Simulation summary

Q: What does BEEF-vdW give for a neutral Hg-on-Mg antisite in MgHg2STe2 [Cm] (36-atom cell, from the pure elements) (remark: doubtful: it includes the strain energy of another functional's geometry)?
A: The formation energy is 2.1 eV.

Task: estimate the r²SCAN result for the Rh_Ni× defect in RhPtNi₂Ge₂ [P4mm, No. 99] (24-atom cell, from the pure elements).
Answer: formation energy 0.3 eV

Q: What does LDA give for the Bᵢ× defect in Nb₄Ir₃Rh [Pmmm, No. 47] (32-atom cell, from the pure elements) (remark: doubtful: it includes the strain energy of another functional's geometry)?
A: The formation energy is -0.5 eV.

Task: estimate the PBEsol result for a La₂Mn₂O₃Se₂(100) slab [I4/mmm, No. 139] (8.1 Å film) (remark: not the ground state).
Answer: mean distance to the nearest neighbour 2.228 Å, distance between the film's outermost nuclei 6.321 Å and shortest distance between two atoms 1.835 Å

Q: What does HSE12 give for the Vac_Sn× defect in Ag₅InSn [P4/mmm, No. 123] (28-atom cell) (remark: doubtful)?
A: The density of states within about 0.4 eV of the Fermi level is 0.304 states/eV per atom.

Task: estimate the r²SCAN result for the Sr_Gd defect in pyrochlore Gd₂Ti₂O₇ (1 in 8).
Answer: net spin moment of the cell 48 μB and largest spin moment on one atom 6.893 μB

Task: estimate the OFR2 result for the (100) surface of AgAl3 [Pmmn] (7.3 Å film) (remark: doubtful: it includes the strain energy of another functional's geometry).
Answer: surface energy 0.9 J/m2

Q: What does r²SCAN give for MgCd₂Se₃ [Cc, No. 9]?
A: The hole mass (harmonic mean over directions) is 0.364 m_e.